compound, space group, case, method, E_surf [J/m²]
Pd3Ag3Zn2Al4, P-3m1, (0001) surface, DFT (r2SCAN), 1.25